First-principles data

bixbyite indium oxide (Ia3̄), Al_{In}-Mo_{In} associate, most stable geometry for each charge state / HSE06 hybrid DFT (remark: the supercell may bias an open shell's anisotropy; not checked against measurements) / change in charged-state formation energy at EF = VBM, q = +2, hydrostatic ΔV/V = -1.5%: -198 meV / change in charged-state formation energy at EF = VBM, q = +2, hydrostatic ΔV/V = +1.5%: 183 meV / formation energy relative to the unstrained crystal at -2% biaxial strain in the (001) plane, most stable orientation, defect charge +2, Fermi energy at the valence band edge: -260 meV / formation energy relative to the unstrained crystal at +2% biaxial strain in the (001) plane, most stable orientation, defect charge +2, Fermi energy at the valence band edge: 211 meV / strain-induced shift in formation energy for the lowest-energy defect orientation, uniaxial stress along [110], -1% strain, q = +2, EF = E_VBM: -76 meV / strain-induced shift in formation energy for the lowest-energy defect orientation, uniaxial stress along [110], +1% strain, q = +2, EF = E_VBM: 20 meV
zinc-blende gallium antimonide, Te_{Sb}-Zn_{Ga} associate, most stable geometry for each charge state / HSE06 hybrid DFT (remark: not checked against measurements) / ΔE^f (q = 0, hydrostatic, ΔV/V0 = -1.5%): 9 meV / ΔE^f (q = 0, hydrostatic, ΔV/V0 = +1.5%): -10 meV / change in defect formation energy at -2% biaxial strain in the (001) plane, most favorable orientation, charge state 0: 8 meV / change in defect formation energy at +2% biaxial strain in the (001) plane, most favorable orientation, charge state 0: -20 meV / E_form(ε = -1%) − E_form(ε = 0), uniaxial σ ∥ [110], q = 0, lowest-energy orientation: 1 meV / E_form(ε = +1%) − E_form(ε = 0), uniaxial σ ∥ [110], q = 0, lowest-energy orientation: -5 meV
cubic boron arsenide, Si_{As}-V_{B} associate, most stable geometry for each charge state / HSE06 hybrid DFT (remark: not checked against measurements) / ΔE^f (q = 0, hydrostatic, ΔV/V0 = -1.5%): -32 meV / ΔE^f (q = 0, hydrostatic, ΔV/V0 = +1.5%): 19 meV / change in defect formation energy at -2% biaxial strain in the (001) plane, most favorable orientation, charge state 0: -134 meV / change in defect formation energy at +2% biaxial strain in the (001) plane, most favorable orientation, charge state 0: -16 meV / E_form(ε = -1%) − E_form(ε = 0), uniaxial σ ∥ [110], q = 0, lowest-energy orientation: -44 meV / E_form(ε = +1%) − E_form(ε = 0), uniaxial σ ∥ [110], q = 0, lowest-energy orientation: -11 meV
HfZrO4 (Pc), Ga on Hf's site next to Ta on Hf's site, an ordered alloy, in its lowest form at each charge / HSE06 hybrid DFT (remark: not checked against measurements) / ΔE^f (q = 0, hydrostatic, ΔV/V0 = -1.5%): -94 meV / ΔE^f (q = 0, hydrostatic, ΔV/V0 = +1.5%): 75 meV / change in defect formation energy at -2% biaxial strain in the (001) plane for charge state 0: -199 meV / change in defect formation energy at +2% biaxial strain in the (001) plane for charge state 0: 10 meV / ΔE^f (q = 0, σ ∥ [100], ε = -1%): 11 meV / ΔE^f (q = 0, σ ∥ [100], ε = +1%): -28 meV
fluorite calcium fluoride, La_{Ca}-La_{Ca} associate, most stable geometry for each charge state / HSE06 hybrid DFT (remark: the spin is unsure; the supercell may bias an open shell's anisotropy; not checked against measurements) / ΔE^f (q = 0, hydrostatic, ΔV/V0 = -1.5%): 187 meV / ΔE^f (q = 0, hydrostatic, ΔV/V0 = +1.5%): -178 meV / change in defect formation energy at -2% biaxial strain in the (001) plane, most favorable orientation, charge state 0: 207 meV / change in defect formation energy at +2% biaxial strain in the (001) plane, most favorable orientation, charge state 0: -426 meV / E_form(ε = -1%) − E_form(ε = 0), uniaxial σ ∥ [110], q = 0, lowest-energy orientation: -4 meV / E_form(ε = +1%) − E_form(ε = 0), uniaxial σ ∥ [110], q = 0, lowest-energy orientation: -56 meV
diamond cubic silicon (Fd3̄m), N_{Si}-Sb_{Si} associate, most stable geometry for each charge state / HSE06 hybrid DFT / ΔE^f (q = 0, hydrostatic, ΔV/V0 = -1.5%): -111 meV / ΔE^f (q = 0, hydrostatic, ΔV/V0 = +1.5%): 104 meV / change in defect formation energy at -2% biaxial strain in the (001) plane, most favorable orientation, charge state 0: -227 meV / change in defect formation energy at +2% biaxial strain in the (001) plane, most favorable orientation, charge state 0: 143 meV / E_form(ε = -1%) − E_form(ε = 0), uniaxial σ ∥ [110], q = 0, lowest-energy orientation: -121 meV / E_form(ε = +1%) − E_form(ε = 0), uniaxial σ ∥ [110], q = 0, lowest-energy orientation: -41 meV
cubic gallium phosphide, Ni_{Ga} defect, most stable geometry for each charge state / HSE06 hybrid DFT (remark: the spin is unsure; not checked against measurements) / ΔE^f (q = 0, hydrostatic, ΔV/V0 = -1.5%): -50 meV / ΔE^f (q = 0, hydrostatic, ΔV/V0 = +1.5%): 46 meV / change in defect formation energy at -2% biaxial strain in the (001) plane, most favorable orientation, charge state 0: -88 meV / change in defect formation energy at +2% biaxial strain in the (001) plane, most favorable orientation, charge state 0: 62 meV / E_form(ε = -1%) − E_form(ε = 0), uniaxial σ ∥ [110], q = 0, lowest-energy orientation: -20 meV / E_form(ε = +1%) − E_form(ε = 0), uniaxial σ ∥ [110], q = 0, lowest-energy orientation: 16 meV
zinc-blende ZnSe, Fe_{Zn} defect, most stable geometry for each charge state / HSE06 hybrid DFT (remark: not checked against measurements) / change in charged-state formation energy at EF = VBM, q = +1, hydrostatic ΔV/V = -1.5%: 21 meV / change in charged-state formation energy at EF = VBM, q = +1, hydrostatic ΔV/V = +1.5%: -21 meV / strain-induced shift in formation energy under -2% in-plane biaxial strain on (001), q = +1, EF = E_VBM: 78 meV / strain-induced shift in formation energy under +2% in-plane biaxial strain on (001), q = +1, EF = E_VBM: 70 meV / change in defect formation energy at -1% strain under uniaxial stress along [110], charge state +1, Fermi level at the VBM: 50 meV / change in defect formation energy at +1% strain under uniaxial stress along [110], charge state +1, Fermi level at the VBM: 19 meV
alpha-alumina (R3̄c), Ga_{Al}-N_{O} associate, most stable geometry for each charge state / HSE06 hybrid DFT (remark: the spin is unsure; not checked against measurements) / change in charged-state formation energy at EF = VBM, q = +1, hydrostatic ΔV/V = -1.5%: 155 meV / change in charged-state formation energy at EF = VBM, q = +1, hydrostatic ΔV/V = +1.5%: -154 meV / strain-induced shift in formation energy under -2% in-plane biaxial strain on (001), q = +1, EF = E_VBM: 524 meV / strain-induced shift in formation energy under +2% in-plane biaxial strain on (001), q = +1, EF = E_VBM: -316 meV / strain-induced shift in formation energy for the lowest-energy defect orientation, uniaxial stress along [100], -1% strain, q = +1, EF = E_VBM: 63 meV / strain-induced shift in formation energy for the lowest-energy defect orientation, uniaxial stress along [100], +1% strain, q = +1, EF = E_VBM: -81 meV
zinc-blende silicon carbide, Al_{Si}-Hᵢ associate, most stable geometry for each charge state / HSE06 hybrid DFT (remark: not checked against measurements) / ΔE^f (q = 0, hydrostatic, ΔV/V0 = -1.5%): 129 meV / ΔE^f (q = 0, hydrostatic, ΔV/V0 = +1.5%): -130 meV / change in defect formation energy at -2% biaxial strain in the (001) plane, most favorable orientation, charge state 0: 144 meV / change in defect formation energy at +2% biaxial strain in the (001) plane, most favorable orientation, charge state 0: -280 meV / E_form(ε = -1%) − E_form(ε = 0), uniaxial σ ∥ [110], q = 0, lowest-energy orientation: 15 meV / E_form(ε = +1%) − E_form(ε = 0), uniaxial σ ∥ [110], q = 0, lowest-energy orientation: -93 meV
cubic Sc2O3 (Ia-3), F on O's site next to Mg on Sc's site, in its lowest form at each charge / HSE06 hybrid DFT (remark: the pair may not be bound; not checked against measurements) / change in charged-state formation energy at EF = VBM, q = -2, hydrostatic ΔV/V = -1.5%: 79 meV / change in charged-state formation energy at EF = VBM, q = -2, hydrostatic ΔV/V = +1.5%: -88 meV / formation energy relative to the unstrained crystal at -2% biaxial strain in the (001) plane, most stable orientation, defect charge -2, Fermi energy at the valence band edge: -37 meV / formation energy relative to the unstrained crystal at +2% biaxial strain in the (001) plane, most stable orientation, defect charge -2, Fermi energy at the valence band edge: -330 meV / strain-induced shift in formation energy for the lowest-energy defect orientation, uniaxial stress along [110], -1% strain, q = -2, EF = E_VBM: -23 meV / strain-induced shift in formation energy for the lowest-energy defect orientation, uniaxial stress along [110], +1% strain, q = -2, EF = E_VBM: -78 meV
α-quartz silica (P3₂21), Mg_{Si}-P_{Si} associate, most stable geometry for each charge state / HSE06 hybrid DFT (remark: not checked against measurements) / change in charged-state formation energy at EF = VBM, q = -1, hydrostatic ΔV/V = -1.5%: 29 meV / change in charged-state formation energy at EF = VBM, q = -1, hydrostatic ΔV/V = +1.5%: -30 meV / strain-induced shift in formation energy under -2% in-plane biaxial strain on (001), q = -1, EF = E_VBM: 95 meV / strain-induced shift in formation energy under +2% in-plane biaxial strain on (001), q = -1, EF = E_VBM: -114 meV / strain-induced shift in formation energy for the lowest-energy defect orientation, uniaxial stress along [100], -1% strain, q = -1, EF = E_VBM: -24 meV / strain-induced shift in formation energy for the lowest-energy defect orientation, uniaxial stress along [100], +1% strain, q = -1, EF = E_VBM: -69 meV